First-principles data

Task: estimate the r2SCAN result for kesterite Cu2ZnGeS4 (I-4).
Answer: compliances at 0 K (S11 + S12) 10.2 1/TPa, compliances at 0 K (S13) -5.98 1/TPa and compliances at 0 K (S33) 15.9 1/TPa

Q: What does r2SCAN give for Zr5Ge3 (P63/mcm)?
A: The compliances at 0 K (S11 + S12) is 3.14 1/TPa, the compliances at 0 K (S13) is -0.72 1/TPa and the compliances at 0 K (S33) is 4.50 1/TPa.